Computed values

## In2Bi (space group P63/mmc), neutral V_In center (11-fold site), in the indium-rich limit, using a cell of 36 atoms
PET-OMAD-S (machine-learned potential) results
defect formation energy: 0.47 eV